GeSn (space group P6_3mc, no. 186), under biaxial strain of +2.4% in the (11-20) plane; DFT-LDA; volume 29.2 Å³ per atom
Ni3Pd (space group Fm-3m, no. 225), under 3 GPa; PET-OMat-S (machine-learned potential); volume 11.9 Å³ per atom
Al6Cu3IrRu4 (space group Amm2, no. 38); PET-MAD-S 1.6 (machine-learned potential); volume 13.1 Å³ per atom
BaO9Ru3Sr2 (space group P4/mmm, no. 123), under biaxial strain of -0.5% in the (100) plane; DFT (PBEsol); volume 12.1 Å³ per atom
Ag3Co2Cu (space group P2/m, no. 10), under 1.5 GPa; MACE-MPA-0 (machine-learned potential); volume 14.8 Å³ per atom
Co2NiRuSi8 (space group C2/m, no. 12); MS2; volume 13.2 Å³ per atom
GeMoSi3W (space group Amm2, no. 38); DFT (PBE); volume 14.1 Å³ per atom
FeO6RuSr2 (space group P4/mmm, no. 123); revPBE+U (remark: doubtful); volume 12.8 Å³ per atom